Calculated properties

r²SCAN on r²SCAN+rVV10 geometries gives a C atom (in C8H12Pt; bonded to 3 H and Pt) of reacted Pt(MeCp)Me3 (split into C8H12Pt (on Al and Ru), CH3 (on Al and Ru) and H (on Ru)) on bare RuAl(110) surface (1.00 nm⁻² coverage) (remark: other products may be lower) a Bader charge of C (ground state) of -0.14 e, a Bader charge of C (with the core hole, counting its charge) of -1.07 e and an adsorbate's gain of Bader electrons with the core hole (which overstates the charge transfer) of 0.86.

r²SCAN on r²SCAN+rVV10 geometries predicts that a C atom (in a molecule with no bond to the surface; bonded to N and 2 C; C-N 1.37 Å, C-C 1.40 to 1.41 Å) of intact adsorbed benzotriazole on amorphous SiO2 bearing 4.1 OH groups per square nanometer (0.69 nm⁻² coverage) (remark: one small patch, and a learned potential made the glass; the surface is metastable, as it has a lower form) has a Bader charge of C (ground state) of 0.34 e, a Bader charge of C (with the core hole, counting its charge) of -0.83 e and an adsorbate's gain of Bader electrons with the core hole (which overstates the charge transfer) of 0.10.

r²SCAN on r²SCAN+rVV10 geometries predicts that a C atom (bonded to 3 H and C) of intact adsorbed EtCOOH on clean C54-TiSi2(001) (0.64 nm⁻² coverage) (remark: the thin slab distorts; the surface is metastable, as it has a lower form; a bond of the surface opens) has a Bader charge of C (ground state) of 0.03 e, a Bader charge of C (with the core hole, counting its charge) of -1.12 e and an adsorbate's gain of Bader electrons with the core hole (which overstates the charge transfer) of 0.33.

r²SCAN on r²SCAN+rVV10 geometries gives a C atom (bonded to 2 H, N and C) of intact adsorbed BuNH2 on O-precovered Ru(0001) (0.25 ML, hcp sites, 2×2) (0.99 nm⁻² coverage) a Bader charge of C (ground state) of 0.31 e, a Bader charge of C (with the core hole, counting its charge) of -0.77 e and an adsorbate's gain of Bader electrons with the core hole (which overstates the charge transfer) of 0.34.

DFT-r2SCAN predicts that cleavage fracture on a (111) plane decorated with C_Si substitutional defects in Si [Fd-3m, no. 227] (C coverage 1.95 atoms nm⁻² or 1 per 4 primitive 1×1 cells of the plane, no net cell charge, cut through a 2.36 Å interlayer gap, C embedded in the bulk before separation) has a Bader charge of C of -2.23 e, a shortest C-Si distance of 1.982 Å and an expansion normal to the sheet of -0.22 Å.

r²SCAN on r²SCAN+rVV10 geometries gives a C atom (bonded to 3 H and C) of intact adsorbed BuOH on W(110) (clean surface) (0.88 nm⁻² coverage) (remark: the hole is probably overscreened in this small cell) a Bader charge of C (with the core hole, counting its charge) of -1.11 e and an adsorbate's gain of Bader electrons with the core hole (which overstates the charge transfer) of 0.30.

r²SCAN on r²SCAN+rVV10 geometries gives a C atom (in C4F4; bonded to 2 C, and to Zr of the surface) of reacted hexafluorobutadiene (split into C4F4 (on O and Zr) and 2 × F (on Zr)) on pristine monoclinic ZrO2(-111) (0.75 nm⁻² coverage) (remark: other products may be lower; less sure, as electrons probably drifted into a level that the hole pulls down) a Bader charge of C (with the core hole, counting its charge) of -1.11 e and an adsorbate's gain of Bader electrons with the core hole (which overstates the charge transfer) of 0.41.

r²SCAN on r²SCAN+rVV10 geometries predicts that a C atom (in C4H9O; bonded to 2 H, O and C) of reacted butanal (turned into C4H9O (with H from the slab, on Si)) on Si0.5Ge0.5(100)-2×1 with 1 ML of H (one on every dimer atom) (0.82 nm⁻² coverage) (remark: one random arrangement of the alloy; other products may be lower) has a Bader charge of C (ground state) of 0.55 e, a Bader charge of C (with the core hole, counting its charge) of -0.58 e and an adsorbate's gain of Bader electrons with the core hole (which overstates the charge transfer) of 0.17.

r²SCAN on r²SCAN+rVV10 geometries gives a C atom (bonded to 3 H and C) of intact adsorbed EtSH on bare Al(111) (coverage 0.91 per nm²) a Bader charge of C (ground state) of 0.04 e.

r²SCAN on r²SCAN+rVV10 geometries predicts that a C atom (bonded to 3 H and C) of intact adsorbed HexSH on amorphous HfO2 bearing 6.7 OH groups per square nanometer (0.84 nm⁻² coverage) (remark: one small patch, and a learned potential made the glass) has a Bader charge of C (ground state) of -0.04 e, a Bader charge of C (with the core hole, counting its charge) of -1.10 e and an adsorbate's gain of Bader electrons with the core hole (which overstates the charge transfer) of 0.07.

r²SCAN on r²SCAN+rVV10 geometries gives a C atom (bonded to H, C and N; 3.0 Å above the adsorbate-free surface's top heavy atom) of intact adsorbed imidazole on Cu(111) (clean surface) (1.14 nm⁻² coverage) (remark: the hole is probably overscreened in this small cell) a Bader charge of C (with the core hole, counting its charge) of -0.80 e and an adsorbate's gain of Bader electrons with the core hole (which overstates the charge transfer) of 0.61.

r²SCAN on r²SCAN+rVV10 geometries gives a C atom (bonded to 3 H and C) of intact adsorbed EtOH on bare NiAl(110) surface (1.08 nm⁻² coverage) (remark: the hole is probably overscreened in this small cell) a Bader charge of C (with the core hole, counting its charge) of -1.14 e and an adsorbate's gain of Bader electrons with the core hole (which overstates the charge transfer) of 0.35.

DFT-r2SCAN predicts that a defect pair of a missing C atom and F substituting for C in 4H-SiC (4H polytype, charge -1, on the C site with 4 Si at 1.89 Å, atom: C with 4 Si at 1.85 to 2.20 Å, 2.8 Å from the defect) has a Bader charge of C (ground state) of -2.56 e and a change in the Bader charge of C (from the perfect crystal) of 0.17 e.

r²SCAN on r²SCAN+rVV10 geometries gives a C atom (in C8H21N2Si; bonded to 3 H and C; one of 4 alike) of reacted SiH2(NEt2)2 (split into C8H21N2Si (on Co and Si) and H (on Co)) on uncovered (111) face of CoSi2 with a terminal silicon–cobalt–silicon trilayer (0.91 nm⁻² coverage) (remark: other products may be lower) a Bader charge of C (ground state) of 0.00 e and a range of the initial-state C 1s shifts over the like atoms (highest less lowest) of 0.33 eV.

r²SCAN on r²SCAN+rVV10 geometries gives a C atom (in C4H10Ga; bonded to 3 H and C; one of 2 alike) of the adsorbed product of the step O-H* + GaEt3 → O-GaEt2* + C2H6 on hydroxylated α-Al2O3(0001), with 15.3 bridging OH per nm² (coverage 0.73 per nm²) (remark: the product may have lower forms) a Bader charge of C (ground state) of -0.01 e, a Bader charge of C (with the core hole, counting its charge) of -1.07 e and an adsorbate's gain of Bader electrons with the core hole (which overstates the charge transfer) of 0.10.

r²SCAN on r²SCAN+rVV10 geometries predicts that a C atom (bonded to H and 2 C) of intact adsorbed hexafluoroacetylacetone (enol) on amorphous InGaZnO4 with 6.9 OH per nm² (coverage 0.86 per nm²) (remark: one small patch, and a learned potential made the glass; the surface is metastable, as it has a lower form; at best metastable, as a reacted form is lower; a bond of the surface opens) has a Bader charge of C (ground state) of 0.11 e, a Bader charge of C (with the core hole, counting its charge) of -1.19 e and an adsorbate's gain of Bader electrons with the core hole (which overstates the charge transfer) of 0.20.

r²SCAN on r²SCAN+rVV10 geometries gives a C atom (bonded to 3 H and Si; one of 3 alike) of intact adsorbed SiMe3(NMe2) on Ir(111) (clean surface) (0.98 nm⁻² coverage) a Bader charge of C (ground state) of -0.73 e, a Bader charge of C (with the core hole, counting its charge) of -1.46 e, an adsorbate's gain of Bader electrons with the core hole (which overstates the charge transfer) of 0.35 and a range of the initial-state C 1s shifts over the like atoms (highest less lowest) of 0.17 eV.

r²SCAN on r²SCAN+rVV10 geometries gives a C atom (in C2H5; bonded to 3 H and C) of reacted ZnEt2 (split into C2H5Zn (on Mo) and C2H5 (on Mo)) on Mo(110) with half a monolayer of O adsorbed at three-fold hollows in a (2×1) pattern (0.89 nm⁻² coverage) (remark: other products may be lower) a Bader charge of C (ground state) of -0.02 e, a Bader charge of C (with the core hole, counting its charge) of -1.13 e and an adsorbate's gain of Bader electrons with the core hole (which overstates the charge transfer) of 0.50.

r²SCAN on r²SCAN+rVV10 geometries gives a C atom (bonded to 3 H and C) of intact adsorbed HexSH on bare TiN(100) surface (0.86 nm⁻² coverage) (remark: the hole is probably overscreened in this small cell) a Bader charge of C (with the core hole, counting its charge) of -1.17 e and an adsorbate's gain of Bader electrons with the core hole (which overstates the charge transfer) of 0.56.

r²SCAN on r²SCAN+rVV10 geometries gives a C atom (bonded to 3 H and In; one of 2 alike) of gaseous isopropoxodimethylindium (InMe2(OiPr)) (isolated molecule) a Bader charge of C (ground state) of -0.38 e, a Bader charge of C (with the core hole, counting its charge) of -1.20 e and a range of the initial-state C 1s shifts over the like atoms (highest less lowest) of 0.10 eV.

r²SCAN on r²SCAN+rVV10 geometries predicts that a C atom (bonded to 3 H and O) of intact adsorbed MeOH on bare (010) surface of NiSi (space group Pnma, b < a and b < c) (0.89 nm⁻² coverage) (remark: the thin slab distorts; the surface is metastable, as it has a lower form) has a Bader charge of C (ground state) of 0.32 e, a Bader charge of C (with the core hole, counting its charge) of -0.67 e and an adsorbate's gain of Bader electrons with the core hole (which overstates the charge transfer) of 0.47.

r²SCAN on r²SCAN+rVV10 geometries gives a C atom (bonded to O and Mn; one of 10 alike) of gaseous dimanganese decacarbonyl (Mn2(CO)10) (isolated gas-phase molecule) a Bader charge of C (ground state) of 0.95 e, a Bader charge of C (with the core hole, counting its charge) of 0.36 e and a range of the initial-state C 1s shifts over the like atoms (highest less lowest) of 0.23 eV.